Simulation summary

crystal; symmetry; system; theory; remark; result; measured
Cu2ZnO4; Fd-3m; -; r²SCAN; -; "largest spin moment on one atom 0.952 μB; energy relative to the I41/a structure -78.65 meV/atom"; -
tetragonal FeBr4; I-42m, No. 121; -; HSE06+D3(BJ); -; largest spin moment on one atom 3.790 μB; -
Sr2NiTeO6; Immm; spins parallel; BEEF-vdW; -; largest spin moment on one atom 1.608 μB; -
rhombohedral SrLa2RuO6; R-3, No. 148; -; PBEsol; -; largest spin moment on one atom 1.440 μB; -
Li2BaCrO4; I-42m; spins up-up-down-down; HSE06; -; "largest spin moment on one atom 1.866 μB; energy relative to the parallel start -0.423 meV per Cr atom"; -
gamma-MnS; P63mc; spins up-down-up-down; HSE12s; -; largest spin moment on one atom 4.526 μB; MnS (wurtzite, P63mc): ordered moment = 5 μB (for Mn)
Sr3NiN2O; P4/mmm; +0.75% biaxial strain in the (001) plane; HSE06; -; largest spin moment on one atom 1.217 μB; -
rhombohedral Y2MnZrS6; R3, No. 146; moments aligned ↑↑↓; HSE06; -; "largest spin moment on one atom 4.444 μB; energy relative to the parallel start -4.168 meV per Mn atom"; -
hexagonal PuF3; P63/mmc, No. 194; -; r²SCAN; -; largest spin moment on one atom 4.474 μB; -
C14H24N2NiO15P4; C2/c; at 1.5 GPa; HSE06; -; largest spin moment on one atom 1.713 μB; -
OsCuC5N6O; I4mm; -; PBEsol; -; "largest spin moment on one atom 0.633 μB; median energy of the optical transitions 6.067 eV; hole mass (harmonic mean over directions) 1.977 m_e"; -
tetragonal H4Pb2CuO4I2; P4mm, No. 99; -; TASK; -; largest spin moment on one atom 0.657 μB; -
triclinic C36H22Br3N10; P-1, No. 2; -; HISS; -; largest spin moment on one atom 0.122 μB; -
tetragonal WCr2PtN; P4/mmm, No. 123; -; HSE03; -; largest spin moment on one atom 2.810 μB; -
rhombohedral YCuF6; R-3m, No. 166; -; PBEsol; doubtful; largest spin moment on one atom 1.065 μB; -
rhombohedral RbCrSe2; R-3m, No. 166; ferromagnetic alignment; optPBE-vdW; -; largest spin moment on one atom 3.042 μB; -